First-principles data

tetragonal MgVRh₄Ga₂ (space group P4/mmm)
functional: r2SCAN+SOC
density of states within about 0.2 eV of the Fermi level: 0.461 states/eV per atom
largest spin moment on one atom: 1.000 μB
largest orbital moment on one atom, in size: 0.005 μB

GaAlP2 (space group P3m1)
functional: PBEsol
lattice constant a: 3.846 Å
lattice constant c: 6.333 Å
density: 3.247 g/cm³
mean distance to the nearest neighbour: 2.359 Å
shortest distance from Ga to its first shell of neighbours: 2.360 Å
longest distance from Ga to its first shell of neighbours: 2.364 Å

Ti3Al (space group P63/mmc), -0.5% biaxial strain in the (11-20) plane
functional: N12
energy relative to the unstrained cell: 0.641 meV/atom
mean in-plane stress, positive in tension: -1.023 GPa

C4H7BrINTe2 (space group Cc), at 9 GPa
functional: r2SCAN
electron effective mass: 1.33 m_e

IrCu6 (space group C2/m)
functional: PBEsol
formation energy: 0.07 eV/atom

monoclinic ordered KTa₀.₅Nb₀.₅O₃ (space group Cm)
functional: MACE-MPA-0 (machine-learned potential)
volume: 13.4 Å³/atom

tetragonal Ta₅CoSi₂ (space group P4̄m2)
functional: PET-OMat-S (machine-learned potential)
bulk modulus: 192 GPa

monoclinic C₂₂H₁₂S₂ (space group P2₁)
functional: SCC-DFTB+LJ (tight binding)
theoretical band gap: 1.81 eV

tetragonal Ni₂FeGaN (space group P4/mmm)
functional: HSE06
formation energy: -0.21 eV/atom

gamma-tellurium(IV) oxide, uniaxially strained by +2% along [001]
functional: DSH+SOC
theoretical band gap: 5.13 eV
experiment: unstrained TeO2 (α, P41212): optical gap = 3.75 eV

tetragonal TaRe₂Ga (space group P4/mmm)
functional: r2SCAN
volume: 15.3 Å³/atom

monoclinic Mg₂Cr₂O₇ (space group C2/m), 120° spin spiral
functional: PBEsol
theoretical band gap: 0.47 eV

tetragonal MnMo₇ (space group P4/mmm)
functional: rVV10
density of states within about 0.2 eV of the Fermi level: 0.842 states/eV per atom
spin polarisation near the Fermi level: 31.80 %
largest spin moment on one atom: 1.954 μB

rhombohedral CdMoF₆ (space group R3̄)
functional: r2SCAN+rVV10
largest spin moment on one atom: 1.277 μB

TaAu5 (space group P4/mmm)
functional: PET-OMat-S (machine-learned potential)
remark: without LO-TO splitting
highest zone-center phonon: 158 cm-1

tetragonal ordered Hf₀.₅Zr₀.₅IrCoTl (space group P4̄m2)
functional: r2SCAN
remark: without LO-TO splitting
highest zone-center phonon: 198 cm-1

tetragonal Cu₂AlBSe₄ (space group I4̄)
functional: OFR2
formation energy: -0.41 eV/atom

tetragonal Rh₄AuCd₃ (space group P4/mmm)
functional: r2SCAN
density of states within about 0.2 eV of the Fermi level: 1.224 states/eV per atom

monoclinic SnPb₅Se₃TeS₂ (space group Cm)
functional: optB88-vdW
theoretical smallest direct gap: 0.372 eV

rhombohedral FePt₃Ni₃ (space group R3m)
functional: PET-OMat-S (machine-learned potential)
volume: 13.3 Å³/atom

trigonal ZrNbCAs (space group P3̄m1), ε_biax = +2.4% in the (101̄0) plane, all other strains zero
functional: PBEsol
density of states within about 0.4 eV of the Fermi level: 0.402 states/eV per atom
energy relative to the unstrained cell: 22.16 meV/atom
mean in-plane stress, positive in tension: 9.570 GPa

hexagonal Sc₅Ge₃ (space group P6₃/mcm), ε_biax = +3% in the (0001) plane, all other strains zero
functional: LDA
theoretical band gap: 0.00 eV

triclinic ordered Mg₀.₅Zn₀.₂₅Cd₀.₂₅O (space group P1̄)
functional: r2SCAN
median energy of the optical transitions: 9.233 eV
energy relative to the C2/m order: 3.979 meV/atom

trigonal Ga₂NSb (space group P3m1), external pressure of 15 GPa
functional: PET-OMat-S (machine-learned potential)
lowest optical phonon at the zone centre (negative if imaginary): 11.39 cm⁻¹